Simulation summary

(110)-oriented AlZn11Y surface in C2/m by r2SCAN => E_surf 1.00 J m⁻²
Ni2RhS4 in Imma by r2SCAN+rVV10 => density 5.39 g/cm3, formation energy with respect to competing phases 2 meV per atom, atomisation energy per atom 4.55 eV atom⁻¹, N(EF) 0.49 per eV per atom
(111)-oriented Mg2Si5N8 surface in Cc by r2SCAN (remark: may be polar) => E_surf 2.30 J m⁻²
LaHg6 in P4/mmm by r2SCAN => net magnetization 0.00 Bohr magnetons per atom
Ga2CaP2 in P6_3/mmc by TASK => computed energy band gap 0.88 eV
ordered CaGe0.5Si0.5N2 in Pc by HSE06 => computed smallest direct band-gap energy Eg,dir 4.23 eV
Os5V4Mg in P4/mmm by r2SCAN (remark: the magnetic order is undecided) => net magnetization 0.06 Bohr magnetons per atom
Sn3Sr5 in P6_3/mcm, wavelength: 633, thickness: 10 by r2SCAN, for the best-conducting or the mean polarisation (remark: above a zero of ε1 at 0.19 eV that is too damped to count) => Epl of the lowest plasmon mode (best-conducting or average polarization) 10.25 eV
hexagonal Y2O2S by r2SCAN => lattice thermal conductivity along the most conductive direction at 300 K (r2SCAN) 17.51 W m-1 K-1
CoMoSi in Pnma by r2SCAN => formation energy -0.41 eV atom⁻¹
Os2Ta2Sr in I4/mmm by r2SCAN => line resistivity at 8 nm linewidth and 300 K (square cross-section, r2SCAN) 53.0 μΩ-cm
ordered Mg0.8Cd0.2Se in I-4, temperature: 300 by Boltzmann equation in r2SCAN => BTE-calculated mean phonon thermal conductivity κph at 300 K using the r²SCAN functional 7.94 W m-1 K-1, minimum over directions of the r2SCAN lattice thermal conductivity (LTC) at 300 K 7.30 W m-1 K-1, r2SCAN anisotropy ratio (max/min) of the lattice thermal conductivity κL at 300 K 1.13, r2SCAN average phonon linewidth-to-frequency ratio at 300 K 0.8 %, off-diagonal share of the lattice thermal conductivity at 300 K from r2SCAN Boltzmann transport 1.18 %
Ta5W4 in I4/mmm by Eliashberg theory (on r2SCAN's linear response, with PBEsol's spin-orbit correction) => r2SCAN electronic specific heat coefficient γ, including any spin-orbit correction 22.28 mJ/(mol K²), anisotropic Eliashberg Tc (r2SCAN, with any spin-orbit correction) 0.4 K, EPC constant λ 0.412, r2SCAN superconducting transition temperature from isotropic Eliashberg theory including any spin-orbit correction 0.3 K, defect-free London length λL calculated with r2SCAN, including the spin-orbit correction if any 41 nm, intrinsic coherence length ξ0 (r²SCAN, SOC-corrected where applicable) 1643 nm
AcAu3Ga2 in Pnma by r2SCAN => density 12.36 g/cm3, atomisation energy per atom 3.89 eV atom⁻¹, N(EF) 0.309 per eV per atom
(411)-oriented Sn2AlNb5 surface in I4/mcm by r2SCAN => vacuum work function 4.15 eV
CdCu2GeTe3S in Cm by HSE06 => cell volume per atom 26.5 Å3/atom
Ca3SiN3 in R-3 by Boltzmann equation in r2SCAN => off-diagonal share of the lattice thermal conductivity at 300 K from r2SCAN Boltzmann transport 4.57 %, ratio of maximum to minimum directional lattice thermal conductivity at 300 K from the Boltzmann transport equation with the r2SCAN functional 1.11, lowest directional κL at 300 K (r2SCAN, phonon BTE) 7.31 W m-1 K-1, average frequency-normalised phonon linewidth at 300 K (Boltzmann transport, r2SCAN) 1.45 %, Tr(κL)/3 (r2SCAN, T = 300 K) 7.84 W m-1 K-1
Ta6Ca4O19 in I23 by HSE06 => computed energy band gap 4.33 eV
AlFe5Mn2 in I4/mmm by r2SCAN+DMFT at 600 K with a fixed double counting => DMFT luminous transmittance of a 10 nm thick metallic film 20 %, band gap in the paramagnetic state (DMFT optics) 0.0 eV, optical spectral weight ratio SW_DMFT/SW_band (0.5 eV cutoff) 61 %, α_DMFT(λ = 5000 nm) 34.2 per μm, 5000 nm optical reflectivity within DMFT 87 %, DMFT solar absorptance of a flat surface 32.1 %
Ga5Zr3 in Cmcm by revTPSS => formation energy -0.73 eV atom⁻¹
Al8Mn4Lu in I4/mmm by r2SCAN => cell volume per atom 15.2 Å3/atom
(110)-oriented GaAg2TlSe4 surface in I-4 by r2SCAN+rVV10 => E_surf 0.43 J m⁻²
La4B2N5 in C2/m by r2SCAN => density 6.53 g/cm3, formation energy with respect to competing phases -1 meV per atom, atomisation energy per atom 6.26 eV atom⁻¹, N(EF) 0.11 per eV per atom
TlAgPd in P6_3/mmc by r2SCAN+rVV10 => formation energy -0.10 eV atom⁻¹
V4MgO10 in P-1 by HSE06, on the structure from r2SCAN+U, of the electrons alone, at long wavelengths => birefringence Δn 0.304, n 2.131
spinel Ge3N4 by r2SCAN+rVV10 => highest AO figure of merit for longitudinal acoustic waves 6.23 10⁻¹⁵ s³/kg, maximum Brillouin figure of merit n⁷p²/(ρv) 216 10⁻⁹ m² s/kg, pressure dependence of the mean index of refraction d⟨n⟩/dP -5.76 10⁻³ per GPa, max. stress optical coefficient (SOC) 5.00 per TPa
Al2Pd5Y in I4/mmm by r2SCAN => density 8.92 g/cm3, formation energy with respect to competing phases -36 meV per atom, atomisation energy per atom 4.93 eV atom⁻¹, N(EF) 0.24 per eV per atom
YPtSb in F-43m by r2SCAN => density 9.44 g/cm3, formation energy with respect to competing phases -173 meV per atom, atomisation energy per atom 5.47 eV atom⁻¹
Mo2ZrN in P4/nmm, start: r²SCAN by G0W0 from r2SCAN => G0W0 electron lifetime at 2 eV 15.3 fs, G0W0 electron inelastic scattering length at 2 eV 5.3 nm, τh at 2 eV (G₀W₀) 6.1 fs, hole IMFP at 2 eV (G0W0) 1.96 nm, G0W0 electron inelastic scattering length at 5 eV 1.0 nm
TlNb4O5F in P4/mmm by G0W0 from r2SCAN => band narrowing at EF from r2SCAN to G0W0 -2 %, G0W0 occupied bandwidth (r2SCAN starting point) 8.90 eV, G0W0 quasiparticle weight at the Fermi level (r2SCAN starting point) 0.64
MnTaSi in P-62m by r2SCAN => highest magnetic moment on any atom 2.56 μ_B, saturation magnetization 0.00 T, magnitude of the spin polarisation of the Fermi-level density of states 0.00 %, energy change from FM to the most stable non-FM ordering -138 meV per magnetic atom
PdPr2As2 in P6_3/mmc by r2SCAN => r2SCAN plasma frequency 1.83 eV, line resistivity at 8 nm linewidth and 300 K (square cross-section, r2SCAN) 119.1 μΩ-cm, ρph(77 K) from Ziman's resistivity formula 18.57 μΩ-cm, τ_Drude (300 K, r2SCAN) 15.0 fs, temperature coefficient of resistivity (TCR) due to electron-phonon scattering at 300 K, calculated with r2SCAN 0.350 % per K, r2SCAN electrical resistivity anisotropy ratio (max/min) 4.23